Rh (Fm-3m, no. 225), tensile axis [100], superimposed isotropic tension held at 2 GPa, remaining stresses relaxed, with the hydrostatically expanded crystal as the stress and strain reference
functional: GGA-PBEsol
true stress at 1% tensile strain: 3.36 GPa
true stress at 2.5% tensile strain: 8.23 GPa
true stress at 5% tensile strain: 15.7 GPa
true stress at 7.5% tensile strain: 22.2 GPa
true stress at 10% tensile strain: 27.5 GPa

Cu (Fm-3m, no. 225), (9 9 -1) free surface, miscut from (110), without reconstruction
functional: LDA on rescaled PBEsol geometries
remark: not checked against measurements
vacuum work function: 4.79 eV

substrate-free HfO2 film with a thickness of 12 cation layers, cut parallel to the (001) plane of the polar Pca21 crystal, polarization along the c axis, (1×2) surface cell, 1 O²⁻ added to the positive side and 1 removed from the negative side per 52 Å²
functional: r2SCAN+rVV10
remark: not checked against measurements
avg. O bond length (O CN = 2, positive polar face): 1.98 angstrom
average Bader charge of 2-fold coordinated O on the positive polar surface: -1.26 e
avg. O bond length (O CN = 4, positive polar face): 2.23 angstrom
average Bader charge of 4-fold coordinated O on the positive polar surface: -1.37 e

N2 adsorbed on hydroxylated α-Al2O3(0001), with 15.3 bridging OH per nm², coverage 0.73 per nm², intact
functional: HSE06-D3//r2SCAN+rVV10
remark: not checked against measurements
adsorption energy, defined as E(adsorbate/surface) − E(surface) − E(free adsorbate): -0.16 eV

Si, pair made of a substitutional Au atom and a substitutional Sb atom (Au_Si–Sb_Si), spin-polarized, total moment 1 μB at charge state +1 and 2 μB at charge state 0
functional: HSE
remark: the spin is unsure; from an extrapolated curve; such barriers missed their lab check, and real ones can be far lower
classical hole trapping barrier from configuration-coordinate potential energy curves, defect charge 0 before capture: 0.09 eV

isolated neutral F–Fe diatomic system, lowest electronic state found, classical scattering, repulsive part of the potential, vs. center-of-mass energy
functional: scalar-relativistic PBE0
remark: not checked against measurements
diffusion cross section at 100 eV: 2.19 Å²
diffusion cross section at 300 eV: 1.24 Å²
diffusion cross section at 1000 eV: 0.619 Å²
diffusion cross section at 3000 eV: 0.277 Å²

interstitial Cl in amorphous In-Ga-Zn oxide (In:Ga:Zn = 2:2:1), Fermi level at the conduction band minimum, against ½Cl2
functional: r²SCAN
remark: a learned potential made the glass; not checked against measurements
σ of the defect formation energy E^f over all sampled sites for q = -1: 0.54 eV

amorphous SiO2 on amorphous InGaZnO4, O atom (bonded to 1 Si at 1.59 Å and 1 In at 2.00 Å with an angle of 144°; 2.6 Å from the defect's centre; 1.1 Å into the amorphous SiO2 from the interface) at an O vacancy (charge +2; 1.3 Å into the amorphous InGaZnO4 from the interface) in a stack
functional: HSE
remark: one small model of the interface; includes a wider rearrangement of the stack; atoms move off their sites
ground-state IAO charge of O: -0.90 e

clean (101) face of TiO2 in the anatase structure, surface O atom (bonded to 2 Ti, and to Hf of the adsorbate; level with the adsorbate-free surface's top heavy atom; one of 2 alike) beside the adsorbed product of the step HfCl3* → HfCl2* + Cl* (earlier: HfCl4 dissociates at its bond to Cl), coverage 0.86 × 10¹⁴ cm⁻²
functional: PBEsol ΔSCF on r2SCAN+rVV10 geometries
remark: its lab check passed, but had no case like this; the product may have lower forms
O 1s XPS binding energy referred to the vacuum level of the surface before adsorption and calibrated to a single measured peak: 536.14 eV
ΔBE(O 1s) vs. the substrate peak: 0.47 eV

SiO2 (amorphous), one triplet O2 molecule, lowest-energy site in one cell, centered 2.94 Å from the nearest atom of the pristine glass, shortest O–O contact 2.97 Å
functional: r2SCAN+rVV10
remark: not checked against measurements; a learned potential made the glass; the search can miss sites where the gas takes an electron or reacts
energy of solution from the gas phase (negative if energetically favourable): -0.27 eV
ZPE correction to the solution energy: 0.02 eV

nitrogen substituting for oxygen in amorphous indium gallium oxide with In:Ga = 3:1, charge -1, as a nitride ion, with N bonded to Ga at 1.85 Å, Ga at 1.91 Å, In at 2.16 Å, In at 2.25 Å
functional: r²SCAN
remark: a learned potential made the glass
highest local vibrational mode frequency of the defect (harmonic, frozen host): 727 cm⁻¹
net atomic charge of that N from Bader analysis: -1.56 e

SiFN(CH3)2 adsorbate on the silicon-terminated (112) face of tetragonal-phase MoSi2
functional: rev-vdW-DF2
remark: this method missed its lab check; the surface itself rearranges
E_f vs. CH4(g), NH3(g), SiH4(g), HF(g) and H2(g): -0.81 eV

Ni solute at the Σ5(310)[001] STGB in bcc Mo, 1 solute atom per 0.78 nm²
functional: RPBE
remark: the same calculation in r2SCAN missed its lab check
E_seg at the most favorable segregation site, relative to a substitutional site in bulk Mo (negative if bound): -0.67 eV

the gas-phase dissociative ionization e⁻ + GeMe(NMe2) → GeMe⁺ + NMe2 + 2 e⁻
functional: ωB97M-V//ωB97X-D3(BJ)
remark: not checked against measurements
thermochemical reaction threshold ΔE(0 K): 10.14 eV

a-In–Ga–Zn–O with cation ratio In:Ga:Zn = 4:1:1, H atom (of a hydroxyl; nearest O at 0.967 and 2.26 Å; its O has Ga at 1.84 Å (which has 4 O), In at 2.20 Å (6 O)) at interstitial H (charge -1; as a hydroxyl; nearest metals Ga at 2.5 Å, Zn at 2.7 Å, In at 2.7 Å, Zn at 3.1 Å and In at 3.2 Å)
functional: HSE06 on r2SCAN geometries
remark: such values missed their lab check, which had only other elements; a learned potential made the glass; it may ionize in a larger cell; metals trap two of the electrons, and in HSE06 such forms are almost never as stable as charge +1
²H quadrupole coupling C_Q (eQV_zz/h): 0.296 MHz
EFG tensor asymmetry: 0.06

reaction Al(iPr-amd)(CH3)2* → Al(iPr-amd)(CH3)* + CH3* on Al-terminated θ-CuAl2(001), iPr-amd: N,N'-diisopropylacetamidinate
functional: rev-vdW-DF2
remark: this method puts whole depositions too far uphill
ΔE of reaction with adsorbates at infinite separation: -0.33 eV

the gas-phase ligand exchange RhCl(CO)2 + Si2H6 → RhH(CO)2 + SiH3SiH2Cl
functional: ωB97M-V on a saddle from the learned potential OrbMol-v2
remark: not checked against measurements; DFT didn't confirm this saddle
electronic energy of the transition state for step 1 of 2 on the singlet pathway relative to the separated reactants: -81.6 kJ/mol

4H-SiC, pair made of interstitial C and interstitial C (C_i–C_i), 4H host, defect with charge +2 and Cs point-group symmetry
functional: RPBE at r2SCAN's lattice
minimum C-C bond distance at the defect site: 1.306 angstrom

an N vacancy near the interface of Si3N4 on the polar faces of GaN, 3.4 Å into the amorphous Si3N4 from interface 1, the Ga face, (0001), of GaN against Si3N4, at a site bonded to 3 Si
functional: HSE
remark: one site in one model
total spin magnetization in charge state +1: 0.00 μB
shortest Si···Si separation across the vacancy, charge state +1: 2.70 angstrom

one Au atom on free-standing monolayer 1H-WSe2 with a vacancy of one W and all its six Se neighbours
functional: rev-vdW-DF2 on r2SCAN+rVV10 geometries
remark: the same calculation in r2SCAN+rVV10 missed its lab check; the empty opening is metastable
maximum binding energy over all sites, relative to the free atom (positive = bound): 5.04 eV
energy of the lowest-energy site referenced to the adatom on the pristine sheet: -4.18 eV

a-InGaZnO4 (low density, 4.75 g/cc), O atom (bonded to 1 In, 1 Ga and 2 Zn; 2.98 Å from the defect) at an O vacancy holding one H (charge -1; as H on metal; the missing O was bonded to 2 In and 1 Zn; nearest metals In at 1.4 Å, In at 2.4 Å, Zn at 2.6 Å, Ga at 3.1 Å and In at 3.7 Å)
functional: LAK on r2SCAN geometries
remark: such values missed their lab check; a learned potential made the glass; metals trap two of the electrons, and in HSE06 such forms are almost never as stable as charge +1
¹⁷O quadrupolar coupling constant C_Q: 2.22 MHz

gaseous In(CH2Ph)Cl2⁺, doublet, cation of: (benzyl)dichloroindium
functional: ωB97X-D3(BJ)
distance between the central In atom and a coordinating C atom: 2.287 angstrom
distance between the central In atom and a coordinating Cl atom: 2.258 angstrom
θ(C–In–Cl): 112 degrees
Cl–In–Cl angle: 136 degrees

trisilylamine adsorbed on hydroxylated rutile SnO2(110), with 4.7 terminal OH and 4.7 bridging OH per nm², coverage 0.78 per nm², reacted: split into Si3NH7 (on O) and H2 (unbound), 2 Si-H bonds opened and 1 H-H bond formed
functional: RPBE-D3//r2SCAN+rVV10
remark: not checked against measurements; electrons probably enter the slab's conduction band, so it's sensitive to the cell and method; depends on the slab's thickness; other products may be lower
reaction energy for chemisorption from the gas, with reaction at the surface (negative = exothermic): -2.03 eV

Ti-substituted Pca2₁ ZrO2, 6.25% of cation sites, (111) film, -2% biaxial strain, Zr30Ti2O64 SQS cell, homogeneous polarization switching via the tetragonal phase
functional: r2SCAN+rVV10
remark: not checked against measurements
ferroelectric switching barrier: 30.3 meV per formula unit
energy of the polarization-reversed state with respect to the starting state, for a fixed dopant arrangement: -1.7 meV per formula unit
Psp (half the switching charge along c): 57.9 μC/cm²
out-of-plane Ps: 34.5 μC/cm²

the aqueous cleavage of the Hf-O bond of Hf(OH)3-OTi(OH)3 (a cluster model of doped or mixed HfO2) by H2O2 (keeping its O-O bond), 3 further explicit waters, etchant at 1 mol/L, a path on which the metal first binds the new group
functional: ωB97M-V/SMD//B3LYP-D4
remark: this method missed its lab check; includes the metal's uptake of water; the metal may hold too few waters; forms with a further bridge, which can be much lower, were left out
complexation free energy at 25 °C (reactant complex minus separated reactants): -55.7 kJ/mol
free energy of TS1 with respect to the isolated reactants at 25 °C (Hf–O formation with 2 H transfers): 0.1 kJ/mol
free-energy difference at 25 °C (first intermediate, with the bond intact and a non-water entering group attached to the metal, minus separated reactants): -60.8 kJ/mol
ΔG(isolated reactants → TS2) at 25 °C (Hf-O formation and 2 H transfers in TS2): -11.4 kJ/mol
free energy of intermediate 2, with the bond unbroken and a new non-aqua ligand on the metal centre, relative to the isolated reactants at 25 °C: -44.7 kJ/mol
free energy at 25 °C of the third activated complex (cleavage of the Hf-O bond) with the separated reactants taken as zero: 9.9 kJ/mol

gas-phase dissociative ionization e⁻ + SiH3(iPr-amd) → SiH3 + iPr-amd⁺ (rearranged) + 2 e⁻, iPr-amd: N,N'-diisopropylacetamidinato
functional: r2SCAN-D4//ωB97X-D3(BJ)
remark: not checked against measurements
thermochemical reaction threshold ΔE(0 K): 9.22 eV

isolated neutral Ru–Sb diatomic system, lowest state identified, spin-unrestricted SCF
functional: scalar-relativistic r2SCAN
number of excess majority-spin electrons at a distance of 1.4 Å: 1
number of excess majority-spin electrons at a distance of 1.5 Å: 1
number of excess majority-spin electrons at a distance of 1.6 Å: 1
number of excess majority-spin electrons at a distance of 1.8 Å: 1
number of excess majority-spin electrons at a distance of 2 Å: 1

Co(tmeda)Cl adsorbed on Al/Co-terminated CoAl(110), tmeda: tetramethylethylenediamine
functional: RPBE//rev-vdW-DF2
remark: the same calculation in rev-vdW-DF2 missed its lab check; some starts fell apart, so it may be short-lived
formation energy E_f with respect to solid cobalt and gaseous CH4, NH3, HCl and H2: 6.69 eV

Ta4N3 (I4/mmm), Mo migration by the interstitial mechanism, an ordered alloy
functional: HSE06 on r2SCAN geometries
remark: not checked against measurements; a lower path may be missing; a hybrid on so coarse a k-mesh is unreliable in a metal
migration energy for three-dimensional diffusion: 2.62 eV

CrB-type ScSi (Cmcm, no. 63)
functional: rev-vdW-DF2
d_min(Sc-Sc): 3.298 angstrom
minimum Sc-Si distance: 2.753 angstrom
d_min(Si-Si): 2.443 angstrom

dissociation of adsorbed cyclo[CH(SiI2)CHCHCHCH] into adsorbed Cp and SiI2 on the Si-terminated TiSi(210) surface (lattice parameters b < c < a)
functional: optB88-vdW//rev-vdW-DF2
remark: the same calculation in rev-vdW-DF2 missed its lab check; close to its periodic image, so may depend on the cell's size; the saddle is mainly another motion than the bond's breaking; further bonds break past the saddle
activation energy (Ea) relative to the adsorbed reactant state: 0.12 eV

process HCl + Ge(OH)2(GeH3)2 → GeH4 + GeCl(OH)2(GeH3) in the aqueous phase, 1 M undissociated species in pure water, implicit solvent only
functional: r2SCAN-D4/SMD//B3LYP-D4
remark: checked against only a few measurements
ΔG_rxn at 25 °C: -63.3 kJ/mol